Computed values

| Formula | Space group | System | lab value | Method | Remark | Result |
|---|---|---|---|---|---|---|
| MgCuP | Pnma | - | - | DFT (LDA) | - | average volume per atom 14.1 Å3/atom |
| Ga3CoTm | Cmcm, #63 | - | - | DFT-PBE | - | ΔEf -0.47 eV/atom |
| CdGeAs2 | Aem2, #39 | - | CdGeAs2 (phase not stated): band gap 0.53 eV (crystalline state, from electrical measurements) | WC | - | computed electronic band gap 0.00 eV |
| ordered W0.6Mo0.4 | Fmmm, #69 | -3.6% (100) biaxial strain | - | EAM (force field) | - | average volume per atom 15.2 Å3/atom |
| W2Re | Fmmm | - | - | DFT-PBEsol | - | average volume per atom 15.4 Å3/atom |
| ordered Hf0.2Ti0.8N | I4/m, #87 | +2% uniaxial deformation along [001] | - | DFT-r2SCAN | - | density of states within about 0.2 eV of the Fermi energy 0.419 states/eV per atom; ΔE vs. the undeformed cell 6.253 meV atom⁻¹; axial stress under uniaxial loading (tensile positive) 10.21 GPa |
| NbZr2N3 | Immm, #71 | +2.4% (001) biaxial strain | - | DFT-PBE | - | density of states within about 0.2 eV of the Fermi energy 0.380 states/eV per atom; ΔE vs. the undeformed cell 18.99 meV atom⁻¹; avg. in-plane stress (+ = tension) 10.66 GPa |
| Fe2OsSi2P10 | P-1, #2 | - | - | DFT-PBE | - | ΔEf -0.30 eV/atom |
| TaHfN2 | P-6m2, #187 | under 8 GPa | - | DFT-PBEsol | - | ΔV/V -2.338 % |
| cubic ZrSrO3 | Pm-3m, #221 | - | - | DFT-PBEsol | - | me* 0.49 m₀ |
| HfSi2N3 | I4/mmm, #139 | - | - | MACE-MPA-0 (machine-learned potential) | without LO-TO splitting | ω_max(Γ) 638 cm^-1 |
| Ti2LaKO6 | I-42m, #121 | - | - | DFT-PBEsol | - | average volume per atom 11.7 Å3/atom |